First-principles data

HSE06 on r2SCAN+rVV10 geometries run on 3-layer stack of H-MoTe2 in AbA BcB CaC stacking, sites lettered from the bottom, anions in capitals, in an applied vertical field D/ε0, positive upward, atoms held fixed (remark: not checked against measurements) finished: perpendicular electronic 2D polarizability α_2D/ε_0 (slope of potential step vs. external field) = 18.74 Å
rev-vdW-DF2 run on 3-layer MoS2 with AbA CaC AbA stacking, sites lettered from the bottom, anions in capitals, in an applied vertical field D/ε0, positive upward, atoms held fixed (remark: not checked against measurements) finished: perpendicular electronic 2D polarizability α_2D/ε_0 (slope of potential step vs. external field) = 15.69 Å
rev-vdW-DF2 run on a parallel bilayer of WSe2 in AbA BcB stacking, sites lettered from the bottom, anions in capitals, in an applied vertical field D/ε0, positive upward, atoms held fixed (remark: not checked against measurements) finished: perpendicular electronic 2D polarizability α_2D/ε_0 (slope of potential step vs. external field) = 11.33 Å